DFT results

crystal  symmetry  system  functional  remark  result
reduced-density amorphous InGaZnO₄ (ρ = 5.53 g cm⁻³)  -  Zn atom (neighbours O at 1.93, 1.99 and 2.04 Å; H at 1.76 Å; nearest metal Zn at 3.02 Å; 1.76 Å from the defect) at an O vacancy holding two H (charge +2; as one H on metal and a hydroxyl; the missing O was bonded to 1 In, 1 Ga and 1 Zn; nearest metals Zn at 1.9 Å, In at 2.1 Å, Ga at 2.7 Å, Zn at 3.4 Å and Zn at 3.4 Å)  LAK ΔSCF on r²SCAN geometries  not checked against measurements; a learned potential made the glass; without the cell's charged background, about 0.2 eV higher per unit of positive charge  core-level Zn 2p binding-energy shift (relative to its element's mean in the defect-free film) 0.62 eV
non-crystalline In-Zn oxide of metal composition In:Zn = 1:3  -  Zn atom (neighbours O at 1.97, 1.97 and 2.07 Å; H at 1.61 Å; nearest metal Zn at 2.63 Å; 1.61 Å from the defect) at interstitial H (charge -1; as H on metal; nearest metals Zn at 1.6 Å, Zn at 1.7 Å, In at 2.7 Å, Zn at 2.7 Å and In at 2.8 Å)  r²SCAN ΔSCF  not checked against measurements; a learned potential made the glass; usually not the lowest form at this charge; without the cell's charged background, about 0.2 eV higher per unit of positive charge  core-level Zn 2p binding-energy shift (relative to its element's mean in the defect-free film) 0.32 eV
amorphous HfO₂ on an amorphous In₃GaZn₂O₈ substrate  -  Zn atom (bonded to 4 O at 1.96 to 2.00 Å and 1 Ag at 2.59 Å; bonded to the added Ag; 2.7 Å into the amorphous In3GaZn2O8 from the interface) at interstitial Ag (charge +1; 0.5 Å into the amorphous In3GaZn2O8 from the interface) in a stack  PBEsol ΔSCF on HSE06 geometries  atoms' shifts narrowly missed their lab check; one small model of the interface; includes a wider rearrangement of the stack; atoms move off their sites  core-level Zn 2p binding-energy shift (relative to the same atom without the defect) 0.29 eV; initial-state part of the Zn 2p shift (relative to the same atom without the defect) 0.67 eV; final-state (screening) part of the Zn 2p shift (relative to the same atom without the defect) -0.38 eV
amorphous indium gallium zinc oxide with an atomic ratio of In:Ga:Zn = 1:3:2  -  Zn atom (neighbours O at 1.88, 2.02 and 2.27 Å; H at 1.57 Å; nearest metal Zn at 3.11 Å; 1.57 Å from the defect) at an O vacancy holding two H (charge 0; as two H on metals; the missing O was bonded to 1 Ga and 3 Zn; nearest metals Ga at 1.8 Å, Zn at 2.0 Å, Zn at 2.2 Å, Zn at 2.2 Å and Ga at 3.0 Å)  LAK ΔSCF on r²SCAN geometries  not checked against measurements; a learned potential made the glass  core-level Zn 2p binding-energy shift (relative to its element's mean in the defect-free film) 0.19 eV
wurtzite ZnO  P63mc  vacancy of O next to interstitial H, charge +1, atom: Zn with 3 O at 1.91 Å, 2.3 Å from the defect  PBEsol ΔSCF on r²SCAN geometries  such values missed their lab check, which had only other elements; the H fills the vacancy  core-level Zn 2p binding-energy shift (relative to the perfect crystal) 1.09 eV
non-crystalline Ga-Zn oxide of metal composition Ga:Zn = 1:2  -  Zn atom (neighbours O at 1.92, 1.94, 2.01 and 2.02 Å; nearest metal Zn at 2.74 Å), defect-free, quenched sample 1  LAK ΔSCF on r²SCAN geometries  not checked against measurements; a learned potential made the glass  core-level Zn 2p binding-energy shift (relative to its element's mean in the defect-free film) 0.33 eV
amorphous indium gallium zinc oxide with an atomic ratio of In:Ga:Zn = 1:1:2  -  Zn atom (neighbours O at 1.95, 1.98 and 2.07 Å; H at 1.58 Å; nearest metal Zn at 2.81 Å; 1.58 Å from the defect) at an O vacancy holding one H (charge -1; as H on metal; the missing O was bonded to 1 In and 2 Zn; nearest metals Zn at 1.6 Å, Zn at 1.9 Å, In at 2.0 Å, Zn at 3.0 Å and Zn at 3.1 Å)  r²SCAN ΔSCF  not checked against measurements; a learned potential made the glass; it may ionize in a larger cell; metals trap two of the electrons, and in HSE06 such forms are almost never as stable as charge +1; without the cell's charged background, about 0.2 eV higher per unit of positive charge  core-level Zn 2p binding-energy shift (relative to its element's mean in the defect-free film) -0.01 eV
amorphous SiO2 on amorphous InGaZnO4 (model 2)  -  Zn atom (bonded to 5 O at 1.91 to 2.20 Å; 1.2 Å into the amorphous InGaZnO4 from the interface) in a stack  PBEsol ΔSCF on HSE06 geometries  atoms' shifts narrowly missed their lab check; one small model of the interface  core-level Zn 2p binding-energy shift (relative to the mean line inside the amorphous InGaZnO4) -0.19 eV; initial-state part of the Zn 2p shift (relative to the mean line inside the amorphous InGaZnO4) -0.32 eV; final-state (screening) part of the Zn 2p shift (relative to the mean line inside the amorphous InGaZnO4) 0.13 eV
amorphous indium gallium zinc oxide with an atomic ratio of In:Ga:Zn = 1:3:6  -  Zn atom (with a share of the trapped electrons; neighbours O at 1.91 and 1.97 Å; nearest metal In at 2.61 Å; 3.76 Å from the defect) at interstitial H (charge -1; as a hydroxyl; nearest metals Zn at 2.4 Å, Zn at 2.4 Å, Zn at 2.6 Å, Ga at 2.7 Å and Ga at 2.8 Å)  HSE06 ΔSCF on r²SCAN geometries  not checked against measurements; a learned potential made the glass; metals trap two of the electrons, and in HSE06 such forms are almost never as stable as charge +1; includes a lasting rearrangement of the glass; without the cell's charged background, about 0.2 eV higher per unit of positive charge  core-level Zn 2p binding-energy shift (relative to its element's mean in the defect-free film) 0.38 eV
non-crystalline In-Zn oxide of metal composition In:Zn = 1:1  -  Zn atom (neighbours O at 2.01, 2.01, 2.03 and 2.05 Å; H at 1.78 Å; nearest metal Zn at 2.72 Å; 1.78 Å from the defect) at interstitial H (charge -1; as H on metal; nearest metals Zn at 1.8 Å, In at 1.9 Å, Zn at 2.0 Å, Zn at 3.0 Å and In at 3.1 Å)  HSE06 ΔSCF on r²SCAN geometries  not checked against measurements; a learned potential made the glass; it may ionize in a larger cell; usually not the lowest form at this charge; without the cell's charged background, about 0.2 eV higher per unit of positive charge  core-level Zn 2p binding-energy shift (relative to its element's mean in the defect-free film) -0.45 eV
amorphous indium gallium zinc oxide with an atomic ratio of In:Ga:Zn = 4:2:3  -  Zn atom (neighbours O at 1.93, 2.03, 2.31 and 2.31 Å; H at 1.61 Å; nearest metal In at 3.16 Å; 1.61 Å from the defect) at an O vacancy holding one H (charge -1; as H on metal; the missing O was bonded to 3 In and 1 Zn; nearest metals In at 1.9 Å, In at 2.2 Å, In at 2.2 Å, In at 2.4 Å and Zn at 2.9 Å)  HSE06 ΔSCF on r²SCAN geometries  not checked against measurements; a learned potential made the glass; it may ionize in a larger cell; metals trap two of the electrons, and in HSE06 such forms are almost never as stable as charge +1; without the cell's charged background, about 0.2 eV higher per unit of positive charge  core-level Zn 2p binding-energy shift (relative to its element's mean in the defect-free film) -0.39 eV